Within LAK + Landauer transport, asymmetric coincidence-site-lattice GB in bcc Mo, Σ = 75, 52.2°, (3 -4 0)/(2 -11 10), with S interstitial (number 2 of 93 candidate sites, most stable first, ranked by a machine-learned force field, solute areal density 0.67 nm⁻²) (remark: the same calculation in r2SCAN missed its lab check on pure metals' clean boundaries) is found to have a Δγ_GB (specific resistance change from the clean GB) of 0.028 fΩ m², a specific resistance (resistance × area) of 1.03 fΩ m², a mean electron reflection probability for incidence from the (3 -4 0) grain of 54.2 %, a mean electron reflection probability for incidence from the (2 -11 10) grain of 53.5 % and a Landauer conductance per unit area of 0.5243 ×10¹⁵ S/m².
Within PBEsol + Landauer transport, the interstitially F-doped (101)[010] STGB in theta-phase CuAl2 (number of solute atoms per unit GB area = 4.34 nm⁻²) (remark: the same calculation in r2SCAN missed its lab check on pure metals' clean boundaries; a lower structure of the clean boundary exists; the solute changed the boundary's structure; may not be converged) is found to have a Δγ_GB (specific resistance change from the clean GB) of 0.367 fΩ m², a specific resistance (resistance × area) of 1.00 fΩ m², a mean electron reflection probability of 50.4 % and a Landauer conductance per unit area of 0.5018 ×10¹⁵ S/m².
O at the Σ = 9 (221)[1-10] symmetric tilt grain boundary in fcc Rh (interstitial solute, 2.31×10¹⁴ atoms/cm²) was studied in PBEsol + Landauer transport (remark: the same calculation in r2SCAN missed its lab check on pure metals' clean boundaries; may not be converged), where its Δγ_GB (specific resistance change from the clean GB) equals 0.046 fΩ m², its specific resistance (resistance × area) equals 0.453 fΩ m², its mean electron reflection probability equals 50.4 % and its Landauer conductance per unit area equals 1.113 ×10¹⁵ S/m².
Within LAK + Landauer transport, interstitial C at the asymmetric 86° grain boundary (8 -9 1 5)/(4 -3 -1 -15) in hcp Ru (site ranked 1 of 84 from the most stable by a learned potential, 0.97 solute atoms per nm²) (remark: the same calculation in r2SCAN missed its lab check on pure metals' clean boundaries) is found to have a Δγ_GB (specific resistance change from the clean GB) of 0.011 fΩ m², a specific resistance (resistance × area) of 0.833 fΩ m², a mean electron reflection probability for incidence from the (8 -9 1 5) grain of 54.8 %, a mean electron reflection probability for incidence from the (4 -3 -1 -15) grain of 60.7 % and a Landauer conductance per unit area of 0.6940 ×10¹⁵ S/m².
interstitial N at the Σ5 (210)[001] symmetric tilt grain boundary in CsCl-type NiAl (2.73 solute atoms per nm²) was studied in PBEsol + Landauer transport (remark: the same calculation in r2SCAN missed its lab check on pure metals' clean boundaries; may not be converged), where its Δγ_GB (specific resistance change from the clean GB) equals 0.188 fΩ m², its specific resistance (resistance × area) equals 0.971 fΩ m², its mean electron reflection probability equals 49.8 % and its Landauer conductance per unit area equals 0.5130 ×10¹⁵ S/m².
Ti substituting for Al at the Σ3 (112)[1-10] symmetric tilt grain boundary in CsCl-type RuAl (2.29 solute atoms per nm²) was studied in r2SCAN + Landauer transport (remark: this method missed its lab check on pure metals' clean boundaries; may not be converged), where its Δγ_GB (specific resistance change from the clean GB) equals 0.019 fΩ m², its specific resistance (resistance × area) equals 0.674 fΩ m², its mean electron reflection probability equals 48.0 % and its Landauer conductance per unit area equals 0.7114 ×10¹⁵ S/m².
Mg at the Σ5 (001) twist grain boundary in fcc Cu (substituting for Cu, 3.13 solute atoms per nm²) was studied in r2SCAN + Landauer transport (remark: this method missed its lab check on pure metals' clean boundaries; may not be converged), where its Δγ_GB (specific resistance change from the clean GB) equals 0.026 fΩ m², its specific resistance (resistance × area) equals 0.184 fΩ m², its mean electron reflection probability equals 16.9 % and its Landauer conductance per unit area equals 0.9194 ×10¹⁵ S/m².
interstitial C at the asymmetric 52.2° grain boundary (3 -4 0)/(2 -11 10) (Σ75) in fcc Ir (site ranked 82 of 160 from the most stable by a learned potential, 0.9 solute atoms per nm²) was studied in PBEsol + Landauer transport (remark: the same calculation in r2SCAN missed its lab check on pure metals' clean boundaries), where its Δγ_GB (specific resistance change from the clean GB) equals 0.021 fΩ m², its specific resistance (resistance × area) equals 0.594 fΩ m², its mean electron reflection probability for incidence from the (3 -4 0) grain equals 55.2 %, its mean electron reflection probability for incidence from the (2 -11 10) grain equals 54.5 % and its Landauer conductance per unit area equals 0.9235 ×10¹⁵ S/m².
Sc substituting for Al at the Σ3 (112)[1-10] symmetric tilt grain boundary in L12 Al3Sc (number of solute atoms per unit GB area = 1.22 nm⁻²) was studied in PBEsol + Landauer transport (remark: the same calculation in r2SCAN missed its lab check on pure metals' clean boundaries; may not be converged), where its Δγ_GB (specific resistance change from the clean GB) equals 0.050 fΩ m², its specific resistance (resistance × area) equals 1.79 fΩ m², its mean electron reflection probability equals 50.2 % and its Landauer conductance per unit area equals 0.2810 ×10¹⁵ S/m².
Cl substitutionals on Ti sites at the (131) TB in C54 TiSi2 (2.74 solutes/nm², a < b < c setting) was studied in LAK + Landauer transport (remark: the same calculation in r2SCAN missed its lab check on pure metals' clean boundaries; the solute changed the boundary's structure; may not be converged), where its Δγ_GB (specific resistance change from the clean GB) equals 0.25 fΩ m², its specific resistance (resistance × area) equals 2.16 fΩ m², its mean electron reflection probability equals 57.6 % and its Landauer conductance per unit area equals 0.2663 ×10¹⁵ S/m².